We ran r²SCAN+U on Li3Cr2O5 (P-1) and found that its hole effective mass at 12° from the c axis is 2.7 m₀ and its effective hole mass along a direction 8 degrees from the crystallographic b axis is 5.6 m₀.